{"formula": "4H-SiC", "case": "migration of the Ga interstitial, +1 charge state", "xc": "HSE06", "remark": "this method missed its lab check", "migration barrier (within the (0 0 1) plane) [eV]": 1.79}
{"formula": "monoclinic HfO2", "case": "migration of the Li interstitial, +1 charge state", "xc": "CCSD(T) embedded in RPA+", "remark": "this method missed its lab check", "migration barrier (within the (1 0 0) plane) [eV]": 1.30}